| Crystal | Space group | Case | Functional | Remark | Result |
|---|---|---|---|---|---|
| CH3C(C)(CH3)NH2 on Ru(0001) | - | - | r2SCAN+rVV10//rev-vdW-DF2 | the same calculation in rev-vdW-DF2 missed its lab check | formation energy relative to CH4(g), NH3(g) and H2(g) 2.04 eV |
| wurtzite-type ZnO containing Si at 4.17% of cation sites and charge-balancing cation vacancies at 4.17% of cation sites | - | fully relaxed Zn44Si2O48 supercell, one special quasi-random structure | HSE06 | the same calculation in r2SCAN+rVV10 missed its lab check | ε∞ (E ⊥ c) 3.58; ε∞ parallel to c 3.63 |
| scission of the Si-N bond of Si(NH2)3-NHSiH3 (a Si3N4 model cluster) by NH2O⁻ in aqueous solution | - | 1 M etchant, 3 more waters treated explicitly, associative channel | ωB97M-V/SMD//B3LYP-D4 | this method missed its lab check; ωB97M-V's Si-N barriers are far below those from measured etch rates | gas-phase electronic contribution to ΔG‡ at 25 °C -18.0 kJ mol⁻¹; continuum solvation term of the activation Gibbs energy ΔG‡ at 25 °C 11.0 kJ mol⁻¹; zero-point energy contribution to the Gibbs free energy of activation at 25 °C 8.5 kJ mol⁻¹; thermal enthalpy part of the Gibbs energy barrier at 25 °C -4.5 kJ mol⁻¹; −TΔS contribution to ΔG‡ at 25 °C 63.0 kJ mol⁻¹ |
| α-cristobalite SiO2 (101) with a trimethylsiloxy grafting density of 2.4 nm⁻² and a surface OH density of 2.4 nm⁻² | - | surface O atom (bonded to H and Si, and to Al of the adsorbate; 3.3 Å below the adsorbate-free surface's top heavy atom) beside intact adsorbed AlMe2(OiPr), surface coverage 0.61 nm⁻² | PBEsol ΔSCF on r2SCAN+rVV10 geometries | its lab check passed, but had no case like this; one of several forms of this termination | binding energy Eb of the oxygen 1s level with respect to the vacuum level of the surface without adsorbates (calibrated to one measured line) 538.71 eV; ΔBE(O 1s) vs. the substrate peak 1.49 eV |
| ZrN | Fm-3m | tungsten at the zirconium position (W_Zr) | r2SCAN | - | Bader charge on W 1.36 e; atomic magnetic moment of tungsten 0.0 Bohr magnetons; relaxation volume -4.4 Å3; shortest tungsten-nitrogen distance 2.28 Å |
| α-Al2O3(0001), hydroxylated, 15.3 bridging OH groups/nm² | - | reaction O-H* + Al(OiPr)3 → O-Al(OiPr)2* + iPrOH (first ligand exchange), 1.37 nm² surface cell | rev-vdW-DF2//r2SCAN+rVV10 | r2SCAN+rVV10 missed its lab check on barriers; other bonds change too | overall energy barrier including desorption (largest rise from any state to a later one) 1.31 eV |
| amorphous InGaZnO4 of low density (5.53 g/cm³) | - | In atom (bonded to 5 O at 2.05 to 2.22 Å), defect-free, quenched sample 3 | r2SCAN | such values missed their lab check, which had only other elements; a learned potential made the glass | ¹¹⁵In quadrupole coupling C_Q (eQV_zz/h) 150 MHz; asymmetry parameter η of the electric field gradient tensor 0.82 |
| clean silicon (100) surface with p(2×2) dimer buckling | - | band of the symmetric C-H stretch of CH3 bonded to N (the higher in wavenumber of 2 such; one mode per cell) at the reacting site after the step Hf(NEtMe)4 → Hf(NEtMe)3* + NEtMe*, cell area 1.2 nm² | rev-vdW-DF2 | the product may have lower forms | harmonic vibrational frequency 2901 cm-1 |
| antipolar Pbca-ZrO2 with 3.12% of the host cations replaced by zinc and 1.56% of the oxygen sites left vacant to compensate | - | fully relaxed Zr31ZnO63 supercell, one special quasi-random structure | r2SCAN+rVV10 | - | average Bader charge per Zn atom 1.37 e; average Bader charge per Zr atom 2.69 e; average Bader charge per O atom -1.34 e |
| bixbyite In2O3 | - | nitrogen at the oxygen position (N_O), charge +3, spin 1, about C1 symmetry, nucleus: In with 5 O at 2.09 to 2.17 Å, 2.58 Å from the atom with the most spin | r2SCAN on HSE06 geometries | - | CQ(¹¹⁵In) 196 MHz; atomic spin population (Voronoi partitioning) 0.012 electrons |
| HfZrO4 | Pc | silicon at the hafnium position (Si_Hf), polar orthorhombic phase, Hf and Zr in alternate (001) planes, charge +1, spin 1/2, about C1 symmetry, nucleus: Zr with 7 O at 2.03 to 2.27 Å, 3.73 Å from the atom with the most spin | r2SCAN on HSE06 geometries | the isotropic part lacks core polarization; in a test radical the isotropic part was over 25% off the all-electron value | ⁹¹Zr anisotropic hyperfine coupling constant b (A∥ = a + 2b) -0.41 MHz |
| 4H-SiC | - | yttrium at the silicon position (Y_Si), ground-state configuration in each charge state | DD-r2SCAN | the spin is unsure; not checked against measurements | trap level Et − Ev (+/0) 0.40 eV; pressure coefficient of the (+1/0) charge transition level with respect to the valence band edge 3 meV/GPa; shift per unit pressure of the (+1/0) trap depth measured from the conduction band edge, EC − ET 0 meV/GPa |
| one Zn atom on free-standing monolayer 1T-PtS2 with two S vacancies, one in each face and as close as they can be | - | where it lands, in a periodic sheet of 46 atoms | HSE06+rVV10 on r2SCAN+rVV10 geometries | - | highest occupied level relative to vacuum on the atom side -6.01 eV; LUMO energy relative to the vacuum level on the atom's side -4.88 eV |
| interstitial Cl in amorphous In-Ga oxide (In:Ga = 1:2) | - | mean over sites, Fermi level at the conduction band minimum, against ½Cl2 | r2SCAN | a learned potential made the glass; not checked against measurements | energy of formation for charge state -1 -0.56 eV |
| polar orthorhombic ZrO2 (space group 29) with a cation-site Ce fraction of 3.12% | - | fully relaxed Zr31CeO64 supercell, one special quasi-random structure | r2SCAN+rVV10 | not checked against measurements | BH 210 GPa; polycrystalline shear modulus in the Hill approximation 107 GPa |
| β-Si3N4(0001) (6.0 NH2/nm², 6.0 NH/nm²) | - | C atom (in C10H14IrO4; bonded to 3 H and C; one of 4 alike) of the adsorbed product of the step N-H* + Ir(acac)3 → N-Ir(acac)2* + Hacac, surface coverage 0.67 nm⁻² | r2SCAN ΔSCF on r2SCAN+rVV10 geometries | not checked against measurements; the product may have lower forms | core-level C 1s binding-energy shift (relative to C bonded to 3 H and C in gaseous Ir(acac)3) -0.49 eV; initial-state part of the C 1s shift (relative to C bonded to 3 H and C in gaseous Ir(acac)3) 0.18 eV; final-state (screening) part of the C 1s shift (relative to C bonded to 3 H and C in gaseous Ir(acac)3) -0.67 eV |
| SnO2 (space group P42/mnm) with 3.12% of the Sn atoms replaced by Si (8.6×10²⁰ cm⁻³) | - | periodic dopants in charge state q = 0, undoped lattice parameters from r2SCAN, w/o SOC | HSE06 on r2SCAN geometries | not checked against measurements | host-band free-carrier count per dopant 0.00; computed band gap Eg of the undoped host 2.827 eV; computed doped-supercell band gap (filled to empty bands, sampled k-points) 2.662 eV |
| diamond-cubic Ge | Fd-3m | pair made of a substitutional nitrogen atom and a substitutional silicon atom (N_Ge–Si_Ge), at the measured lattice, charge 0, Cs symmetry, local vibrational mode: the 5th highest of 5 | r2SCAN | - | harmonic frequency 334 cm-1; harmonic vibrational frequency with the defect's ¹⁴N replaced by ¹⁵N 333 cm-1; wavenumber ν̃ in the harmonic approximation (Si-30 replacing Si-28 on the defect's Si site) 328 cm-1 |
| polar orthorhombic (Pca21) ZrO2 with Ge on 6.25% of the cation sites | - | stress-free, one quasi-random Zr30Ge2O64 cell, uniform polarization reversal with the polar and spacer layers swapping roles | r2SCAN+rVV10 | - | cell volume per cation at the saddle point 33.85 Å3; computed energy band gap (at the transition state) 4.53 eV |
| aqueous GeH2(OH)-SGeH3 + HCl reaction (Ge–S cleavage, GeS2 cluster model) | - | microsolvated by 3 additional H2O, c(preassociated etchant) = 1 mol/L, direct path without an adduct | ωB97M-V/SMD//B3LYP-D4 | this method missed its lab check; the change with temperature is unreliable | Gibbs energy of activation at 80 °C taken as the largest increase from the reactants or any preceding minimum 69.6 kJ mol⁻¹; log10 of the reaction rate per bond in 1/s from the Eyring equation at 80 °C with the preassociated etchant complex at 1 M 2.6 |
| the reaction Si2H6* + Cl* → SiH3SiH2* + HCl* on Si-terminated PtSi(011) (axes b < a < c) | - | - | rev-vdW-DF2 | this method missed its lab check; only an estimate, as no saddle converged | barrier height from the separately adsorbed reactants 0.71 eV |
| tetragonal polymorph of Hf0.5Zr0.5O2 (P42/nmc) with germanium replacing 6.25% of the host cations | - | epitaxially strained to the (111) plane of the polar phase at -1% biaxial strain, in its own lowest-energy orientation, single Hf15Zr15Ge2O64 SQS | PBEsol | the same calculation in r2SCAN+rVV10 missed its lab check; the tetragonal cell is distorted, and is tetragonal only on average | average low-frequency dielectric constant at constant strain 35.6; strain-clamped static relative permittivity normal to the film, c axis at about 55° to the normal 34.0; lowest principal static dielectric constant at constant strain 20.3; intermediate principal value of the clamped static dielectric tensor 35.0; highest principal component of the static clamped-strain permittivity 51.6 |
| polar orthorhombic (Pca21) HfO2 with Gd on 12.5% of the cation sites and compensating vacancies on 3.12% of the O sites | - | (001) film at -2% biaxial strain, one quasi-random Hf28Gd4O62 cell, single domain, axis 1 the long one and 3 along the polarization as counted from fluorite | r2SCAN | not checked against measurements | second-order elastic constant C11 386 GPa; second-order elastic constant C22 393 GPa; second-order elastic constant C33 416 GPa; second-order elastic constant C23 151 GPa; second-order elastic constant C13 134 GPa; second-order elastic constant C12 185 GPa |
| perovskite CaTiO3:Hf (3 Hf_Ti per 8 f.u.) | - | one special quasirandom structure, stress-free geometry, space group P1, pseudocubic a ≤ b ≤ c, mechanically clamped single domain at 0 K | PBEsol | the same calculation in r2SCAN+rVV10 missed its lab check; the cell is polar, so this may be a frozen ferroelectric's response; r2SCAN+rVV10 overestimates undoped CaTiO3's permittivity | Tr(ε_static)/3 64.3; static relative permittivity along the a axis 74.5; b-axis static dielectric constant 44.6; zero-frequency relative permittivity for E ∥ c 73.9 |